Simulation summary

low-density non-crystalline InGaZnO$_4$ (mass density 5.24 g/cm³), O atom (bonded to 2 In, 1 Ga and 1 Zn; 2.74 Å from the defect) at an O vacancy (charge 0; the missing O was bonded to 2 In and 2 Zn; nearest metals In at 1.8 Å, In at 2.2 Å, Zn at 2.5 Å and Zn at 2.6 Å); LAK on r2SCAN geometries (remark: such values missed their lab check; a learned potential made the glass); ¹⁷O quadrupole coupling C_Q (eQV_zz/h): 3.14 MHz